{"formula": "OH-covered m-HfO2(-111) (terminal hydroxyls: 2.3 nm⁻², bridging hydroxyls: 2.3 nm⁻²)", "case": "tricarbonyl(trimethylenemethane)ruthenium adsorbed, 1.31 nm² supercell, gas pressure 10 Pa", "xc": "transition-state theory on r2SCAN+rVV10", "remark": "not checked against measurements", "log10 of the equilibrium fractional coverage by the intact molecule, ignoring reactions (250 °C)": -5.5}